Calculated properties

Task: estimate the DFT (r2SCAN) result for the (311) surface of cubic Cr₃Co₂SiC (#227).
Answer: surface formation energy 2.82 J m⁻²

Q: What does DFT (r2SCAN) give for the (112) surface of orthorhombic Sc₃CoC₄ (#71)?
A: The surface formation energy is 1.66 J m⁻².

Q: What does r2SCAN+U give for the (11-20) surface of hexagonal FeInO3 (P63/mmc)?
A: The surface formation energy is 1.39 J m⁻².

Task: estimate the DFT (r2SCAN) result for the (101̄) surface of monoclinic Sr₂O(O₃) (#8).
Answer: surface formation energy 0.40 J m⁻²